Simulation summary

With r²SCAN, we obtain for HfNiRhZn intermetallic in I-4m2, #119 a 3d orbital population per Zn atom (occupied states) of 9.9 and a centre of gravity of the occupied Zn 3d states with respect to the Fermi energy of -7.41 eV.
With r²SCAN, we obtain for lanthanum zinc gallium silicide (La<sub>2</sub>Zn<sub>4</sub>GaSi<sub>3</sub>) in P-4m2, #115 a 4s orbital population per Ga atom (occupied states) of 1.4, a centre of gravity of the occupied Ga 4s states with respect to the Fermi energy of -6.66 eV, a 4p orbital population per Ga atom (occupied states) of 2.5, a centre of gravity of the occupied Ga 4p states with respect to the Fermi energy of -3.54 eV, a 3p orbital population per Si atom (occupied states) of 3.5 and a centre of gravity of the occupied Si 3p states with respect to the Fermi energy of -3.47 eV.
Calculations on Pb2YSbO6 in C2/m with r²SCAN yield a 6s orbital population per Pb atom (occupied states) of 1.9, a VBM-referenced center of mass of the occupied Pb 6s partial DOS of -5.70 eV, a 6p orbital population per Pb atom (occupied states) of 0.9, a VBM-referenced center of mass of the occupied Pb 6p partial DOS of -2.88 eV, a 4d orbital population per Y atom (occupied states) of 1.3 and a VBM-referenced center of mass of the occupied Y 4d partial DOS of -3.42 eV.
Calculations on SnGaRhNiLa in P4/nmm, #129 with r²SCAN yield a 5s orbital population per Sn atom (occupied states) of 1.3, a centre of gravity of the occupied Sn 5s states with respect to the Fermi energy of -7.88 eV, a 5p orbital population per Sn atom (occupied states) of 2.7 and a centre of gravity of the occupied Sn 5p states with respect to the Fermi energy of -2.95 eV.
Calculations on BaYAgF6 in P-31c with r²SCAN yield a 4d orbital population per Ag atom (occupied states) of 10, a VBM-referenced center of mass of the occupied Ag 4d partial DOS of -0.61 eV, a 5p orbital population per Ba atom (occupied states) of 5.9, a VBM-referenced center of mass of the occupied Ba 5p partial DOS of -10.61 eV, a 4d orbital population per Y atom (occupied states) of 1.0 and a VBM-referenced center of mass of the occupied Y 4d partial DOS of -4.01 eV.
With r²SCAN, we obtain for gadolinium rhenium boride (Gd<sub>2</sub>Re<sub>3</sub>B<sub>6</sub>) in C2/c, #15 a 2p orbital population per B atom (occupied states) of 2.5 and a centre of gravity of the occupied B 2p states with respect to the Fermi energy of -4.59 eV.
With r²SCAN, we obtain for Cu2CdGeS4 in I-42m a 3d orbital population per Cu atom (occupied states) of 9.8, a VBM-referenced center of mass of the occupied Cu 3d partial DOS of -1.79 eV, a 4d orbital population per Cd atom (occupied states) of 10, a VBM-referenced center of mass of the occupied Cd 4d partial DOS of -8.95 eV, a 4s orbital population per Ge atom (occupied states) of 1.2 and a VBM-referenced center of mass of the occupied Ge 4s partial DOS of -10.89 eV.
With r²SCAN, we obtain for NaZn<sub>3</sub>H<sub>2</sub>As<sub>3</sub>O<sub>12</sub> in C2/c, #15 a 3d orbital population per Zn atom (occupied states) of 9.9, a VBM-referenced center of mass of the occupied Zn 3d partial DOS of -3.88 eV, a 1s orbital population per H atom (occupied states) of 0.4, a VBM-referenced center of mass of the occupied H 1s partial DOS of -7.48 eV, a 4s orbital population per As atom (occupied states) of 0.5 and a VBM-referenced center of mass of the occupied As 4s partial DOS of -8.96 eV.
Calculations on SnBi intermetallic in Fmmm, #69 with r2SCAN+rVV10 yield a 5s orbital population per Sn atom (occupied states) of 1.6, a centre of gravity of the occupied Sn 5s states with respect to the Fermi energy of -6.91 eV, a 5p orbital population per Sn atom (occupied states) of 2.4, a centre of gravity of the occupied Sn 5p states with respect to the Fermi energy of -3.03 eV, a 6s orbital population per Bi atom (occupied states) of 1.9 and a centre of gravity of the occupied Bi 6s states with respect to the Fermi energy of -10.87 eV.
Calculations on Ba<sub>3</sub>Pd<sub>2</sub>In<sub>3</sub> intermetallic in Cmcm, #63 with r²SCAN yield a 5p orbital population per Ba atom (occupied states) of 5.9, a centre of gravity of the occupied Ba 5p states with respect to the Fermi energy of -14.02 eV, a 4d orbital population per Pd atom (occupied states) of 9.5, a centre of gravity of the occupied Pd 4d states with respect to the Fermi energy of -2.83 eV, a 5s orbital population per In atom (occupied states) of 1.5 and a centre of gravity of the occupied In 5s states with respect to the Fermi energy of -5.23 eV.
With r²SCAN, we obtain for Sc3RuAl2 in P4/mmm a 3d orbital population per Sc atom (occupied states) of 1.9, a centre of gravity of the occupied Sc 3d states with respect to the Fermi energy of -1.83 eV, a 4d orbital population per Ru atom (occupied states) of 7.4, a centre of gravity of the occupied Ru 4d states with respect to the Fermi energy of -2.12 eV, a 3p orbital population per Al atom (occupied states) of 2.4 and a centre of gravity of the occupied Al 3p states with respect to the Fermi energy of -2.38 eV.
Calculations on hilgardite-4M (Ca<sub>2</sub>B<sub>5</sub>O<sub>9</sub>Cl·H<sub>2</sub>O) with r²SCAN yield a 1s orbital population per H atom (occupied states) of 0.4, a VBM-referenced center of mass of the occupied H 1s partial DOS of -7.11 eV, a 2p orbital population per B atom (occupied states) of 1.1, a VBM-referenced center of mass of the occupied B 2p partial DOS of -5.09 eV, a 2p orbital population per O atom (occupied states) of 5.0 and a VBM-referenced center of mass of the occupied O 2p partial DOS of -3.07 eV.
With r2SCAN+rVV10, we obtain for barium indium zirconium selenide (Ba<sub>2</sub>InZrSe<sub>5</sub>) in Cmc2<sub>1</sub>, #36 a 5p orbital population per Ba atom (occupied states) of 6.0, a centre of gravity of the occupied Ba 5p states with respect to the Fermi energy of -14.16 eV, a 5s orbital population per In atom (occupied states) of 1.1, a centre of gravity of the occupied In 5s states with respect to the Fermi energy of -7.79 eV, a 5p orbital population per In atom (occupied states) of 1.6 and a 4d orbital population per Zr atom (occupied states) of 2.8.
Calculations on lanthanum palladium gallium germanide (La<sub>3</sub>PdGa<sub>3</sub>Ge<sub>2</sub>) in P-62m, #189 with r²SCAN yield a 4s orbital population per Ga atom (occupied states) of 1.2, a centre of gravity of the occupied Ga 4s states with respect to the Fermi energy of -6.23 eV, a 4p orbital population per Ga atom (occupied states) of 2.0, a centre of gravity of the occupied Ga 4p states with respect to the Fermi energy of -2.87 eV, a 4s orbital population per Ge atom (occupied states) of 1.3 and a centre of gravity of the occupied Ge 4s states with respect to the Fermi energy of -8.31 eV.
With r²SCAN, we obtain for FeNiRhZn in F-43m a 3d orbital population per Zn atom (occupied states) of 10 and a centre of gravity of the occupied Zn 3d states with respect to the Fermi energy of -7.54 eV.
Calculations on rubidium iron protactinium oxide (RbFePaO<sub>4</sub>) in Imma, #74 with r2SCAN+U yield a 4p orbital population per Rb atom (occupied states) of 5.9, a VBM-referenced center of mass of the occupied Rb 4p partial DOS of -9.22 eV, a 3d orbital population per Fe atom (occupied states) of 6.2, a VBM-referenced center of mass of the occupied Fe 3d partial DOS of -3.14 eV, a 6d orbital population per Pa atom (occupied states) of 1.6 and a VBM-referenced center of mass of the occupied Pa 6d partial DOS of -3.59 eV.
Calculations on Sc<sub>4</sub>GeBiSe<sub>2</sub> in P2/m, #10 with r²SCAN yield a 6s orbital population per Bi atom (occupied states) of 1.6, a centre of gravity of the occupied Bi 6s states with respect to the Fermi energy of -11.55 eV, a 6p orbital population per Bi atom (occupied states) of 3.9, a centre of gravity of the occupied Bi 6p states with respect to the Fermi energy of -2.85 eV, a 4p orbital population per Se atom (occupied states) of 4.8 and a centre of gravity of the occupied Se 4p states with respect to the Fermi energy of -4.75 eV.
Calculations on VRb<sub>3</sub>O<sub>3</sub>S in P2<sub>1</sub>/m, #11 with r²SCAN yield a 3p orbital population per S atom (occupied states) of 5.1 and a VBM-referenced center of mass of the occupied S 3p partial DOS of -0.70 eV.
With r²SCAN, we obtain for tungsten nickel silicide (W<sub>2</sub>Ni<sub>3</sub>Si) in P6<sub>3</sub>/mmc, #194 a 5d orbital population per W atom (occupied states) of 5.1, a centre of gravity of the occupied W 5d states with respect to the Fermi energy of -2.72 eV, a 3d orbital population per Ni atom (occupied states) of 8.8, a centre of gravity of the occupied Ni 3d states with respect to the Fermi energy of -2.62 eV, a 3p orbital population per Si atom (occupied states) of 3.1 and a centre of gravity of the occupied Si 3p states with respect to the Fermi energy of -4.91 eV.
With r²SCAN, we obtain for lanthanum nickel carbide (La<sub>2</sub>Ni<sub>5</sub>C<sub>3</sub>) in P4/mbm, #127 a 2p orbital population per C atom (occupied states) of 3.4 and a centre of gravity of the occupied C 2p states with respect to the Fermi energy of -5.12 eV.
With r2SCAN+U+rVV10, we obtain for oxovanadium(IV) hydroxide in C2/c, #15 a 3d orbital population per V atom (occupied states) of 3.0, a VBM-referenced center of mass of the occupied V 3d partial DOS of -3.10 eV, a 2p orbital population per O atom (occupied states) of 4.9, a VBM-referenced center of mass of the occupied O 2p partial DOS of -4.08 eV, a 1s orbital population per H atom (occupied states) of 0.3 and a VBM-referenced center of mass of the occupied H 1s partial DOS of -7.28 eV.
Calculations on La3CeO4Se3 in Amm2 with r²SCAN yield a 5d orbital population per La atom (occupied states) of 1.2, a centre of gravity of the occupied La 5d states with respect to the Fermi energy of -4.87 eV, a 4f orbital population per La atom (occupied states) of 0.2, a centre of gravity of the occupied La 4f states with respect to the Fermi energy of -4.12 eV, a 5d orbital population per Ce atom (occupied states) of 1.3 and a centre of gravity of the occupied Ce 5d states with respect to the Fermi energy of -4.86 eV.
With r²SCAN, we obtain for HfTa<sub>2</sub>Nb intermetallic in Immm, #71 a 5d orbital population per Hf atom (occupied states) of 3.0, a centre of gravity of the occupied Hf 5d states with respect to the Fermi energy of -1.63 eV, a 5d orbital population per Ta atom (occupied states) of 4.0, a centre of gravity of the occupied Ta 5d states with respect to the Fermi energy of -1.56 eV, a 4d orbital population per Nb atom (occupied states) of 4.4 and a centre of gravity of the occupied Nb 4d states with respect to the Fermi energy of -1.54 eV.
Calculations on ZrCoZn<sub>11</sub> intermetallic in C2/m, #12 with r²SCAN yield a 4d orbital population per Zr atom (occupied states) of 3.8, a centre of gravity of the occupied Zr 4d states with respect to the Fermi energy of -1.91 eV, a 3d orbital population per Co atom (occupied states) of 8.1, a centre of gravity of the occupied Co 3d states with respect to the Fermi energy of -1.80 eV, a 3d orbital population per Zn atom (occupied states) of 10 and a centre of gravity of the occupied Zn 3d states with respect to the Fermi energy of -7.76 eV.
With r²SCAN, we obtain for TiNb5C4 in C2/m a 3d orbital population per Ti atom (occupied states) of 2.7, a centre of gravity of the occupied Ti 3d states with respect to the Fermi energy of -3.38 eV, a 4d orbital population per Nb atom (occupied states) of 4.0, a centre of gravity of the occupied Nb 4d states with respect to the Fermi energy of -2.90 eV, a 2p orbital population per C atom (occupied states) of 3.2 and a centre of gravity of the occupied C 2p states with respect to the Fermi energy of -4.11 eV.
With r²SCAN, we obtain for lithium barium plutonium nitride (LiBaPu<sub>2</sub>N<sub>4</sub>) in Cmcm, #63 a 2p orbital population per N atom (occupied states) of 3.9 and a centre of gravity of the occupied N 2p states with respect to the Fermi energy of -2.55 eV.
With r2SCAN+rVV10, we obtain for C6H16Cu2F4N2O6P2 in P21/c a 2p orbital population per F atom (occupied states) of 5.6 and a VBM-referenced center of mass of the occupied F 2p partial DOS of -4.42 eV.
With r2SCAN+rVV10, we obtain for La<sub>2</sub>YBi<sub>3</sub> intermetallic in Immm, #71 a 6p orbital population per Bi atom (occupied states) of 3.8 and a centre of gravity of the occupied Bi 6p states with respect to the Fermi energy of -1.88 eV.
Calculations on Au4SnBi in F-43m with r²SCAN yield a 5d orbital population per Au atom (occupied states) of 9.7, a centre of gravity of the occupied Au 5d states with respect to the Fermi energy of -4.32 eV, a 5s orbital population per Sn atom (occupied states) of 1.9, a centre of gravity of the occupied Sn 5s states with respect to the Fermi energy of -6.48 eV, a 5p orbital population per Sn atom (occupied states) of 2.4 and a centre of gravity of the occupied Sn 5p states with respect to the Fermi energy of -3.43 eV.
Calculations on Ba2Pt4InGa3 in P-4m2 with r²SCAN yield a 5p orbital population per Ba atom (occupied states) of 5.9, a centre of gravity of the occupied Ba 5p states with respect to the Fermi energy of -13.33 eV, a 5d orbital population per Pt atom (occupied states) of 9.1, a centre of gravity of the occupied Pt 5d states with respect to the Fermi energy of -3.22 eV, a 5s orbital population per In atom (occupied states) of 1.3 and a centre of gravity of the occupied In 5s states with respect to the Fermi energy of -5.63 eV.
With r²SCAN, we obtain for Tm<sub>2</sub>Au<sub>2</sub>Sn intermetallic in P4<sub>2</sub>/mnm, #136 a 5d orbital population per Tm atom (occupied states) of 2.2, a centre of gravity of the occupied Tm 5d states with respect to the Fermi energy of -3.01 eV, a 5d orbital population per Au atom (occupied states) of 9.5, a centre of gravity of the occupied Au 5d states with respect to the Fermi energy of -5.46 eV, a 5s orbital population per Sn atom (occupied states) of 1.5 and a centre of gravity of the occupied Sn 5s states with respect to the Fermi energy of -7.60 eV.
Calculations on yttrium ruthenium antimonide (YRuSb) in Pnma, #62 with r²SCAN yield a 4d orbital population per Y atom (occupied states) of 2.2, a centre of gravity of the occupied Y 4d states with respect to the Fermi energy of -2.43 eV, a 4d orbital population per Ru atom (occupied states) of 7.6, a centre of gravity of the occupied Ru 4d states with respect to the Fermi energy of -2.11 eV, a 5s orbital population per Sb atom (occupied states) of 1.4 and a centre of gravity of the occupied Sb 5s states with respect to the Fermi energy of -10.32 eV.